Calculated properties

tetragonal Ca3MgCu2 in P4/mmm, tetragonal, (100) biaxial strain, ε = +0.5% by HSE06 -> V/N 26.5 Å^3/atom
LuMoO4Cl in P-1, +2% biaxial strain in the (001) plane by optPBE-vdW -> V/N 17.6 Å^3/atom